DFT results

(-111)-oriented monoclinic HfO2 after surface hydroxylation (2.3 × 10¹⁴ terminal and 2.3 × 10¹⁴ bridging OH groups/cm²), surface Hf atom (bonded to 6 O, and to Br of the adsorbate; 1.5 Å below the adsorbate-free surface's top heavy atom) beside the adsorbed product of the step O-HfBr3* + H2O → O-HfBr2(OH)* + HBr (earlier: HfBr4 binds at O-H and loses Br as HBr), coverage 0.76 per nm² / r2SCAN+rVV10 (remark: the product may have lower forms) / Hf-O bond length (min): 2.04 Å / maximum Hf–O bond length: 2.41 Å / surface–adsorbate Hf–Br bond length: 2.90 Å